1. TiCoIrAl in P4mm: PBEsol near-Fermi-level density of states (DOS, window half-width ≈ 0.2 eV) 0.669 states/eV per atom, ⟨vF⟩ 2.483 10⁵ m/s, spin polarization P close to the Fermi level 25.02 %, largest atomic spin magnetic moment 0.827 Bohr magnetons